Simulation summary

Task: estimate the B3LYP-D4/C-PCM with 12 explicit outer waters result for [Mn(C3H4N2)(H2O)5]²⁺(aq) (octahedral, sextet, ligand bound by 1 ring N, protonated at ring N; ligand, in any protonation state: imidazole).
Answer: mean Mn–N_ring bond distance 2.195 Å, average manganese–water bond length 2.244 Å, number of H-bonds donated to outer-shell waters 9 and number of solute–outer water hydrogen bonds with the solute as acceptor 3

Task: estimate the PBE0-D3(BJ)/SMD//B3LYP-D4 result for the aqueous cleavage of the Si-O bond of Si(CH3)3-OSiH3 (a cluster model of a low-k organosilicate) by F⁻ (3 further explicit waters, etchant at 1 mol/L, associative path) (remark: this method missed its lab check).
Answer: Gibbs free energy of activation ΔG‡ at 25 °C for the greatest climb from the reactants or any previously reached minimum 95.9 kJ mol⁻¹ and log10 of the reaction rate per bond in 1/s from the Eyring equation at 25 °C with 1 M etchant -4.0